First-principles data

Calculations on Os2Al3 [I4/mmm] (0.2 atomic percent excess osmium) with RPBE + transition-state theory with r²SCAN vibrations (remark: the same calculation in r2SCAN missed its lab check on diffusion in compounds; uses lower magnetic states in which it wasn't relaxed; a lower path may exist) yield an activation energy for net-transport (non-tracer) diffusion of Os in the basal plane at 300 °C of 2.44 eV, a log10 of the mass-transport (not tracer) diffusion coefficient of Os in cm²/s at 100 °C in the basal plane of -37.0, a log10 of the mass-transport (not tracer) diffusion coefficient of Os in cm²/s at 300 °C in the basal plane of -25.5 and a log10 of the mass-transport (not tracer) diffusion coefficient of Os in cm²/s at 400 °C in the basal plane of -22.3.